Simulation summary

K2Pt(CO3)2 [C2/m]
functional: r2SCAN+SOC
magnitude of the valence-band spin splitting: 0.00 meV
linear-in-k valence-band spin-splitting parameter: 0.00 eV Å
CB spin splitting: 0.00 meV
spin-splitting strength α in the conduction band: 0.00 eV Å

La3PtIn [C2/m]
functional: r²SCAN
DOS at the Fermi level: 0.82 per eV per atom